Calculations on sodium incorporated on the magnesium sublattice complexed with the magnesium vacancy in magnesia (MgO) (Fm-3m) (charge +1, spin 2, about C2v symmetry, nucleus: Na with 6 O at 2.21 to 2.25 Å, part of the defect, 2.25 Å from the atom with the most spin) with DD-PBE0 on HSE06 geometries (remark: the isotropic part lacks core polarization) yield an isotropic hyperfine constant A_iso of ²³Na of -1.67 MHz and a ²³Na axial hyperfine parameter b (with A∥ = a + 2b) of -0.41 MHz.
With PBEsol on HSE06 geometries, we obtain for sodium incorporated on the aluminum sublattice in α-aluminium oxide (charge -1, spin 1/2, about C1 symmetry, nucleus: Na with 6 O at 2.04 to 2.25 Å, part of the defect, 2.1 Å from the atom with the most spin) (remark: the isotropic part lacks core polarization) an isotropic hyperfine constant A_iso of ²³Na of -7.61 MHz and a ²³Na axial hyperfine parameter b (with A∥ = a + 2b) of 6.24 MHz.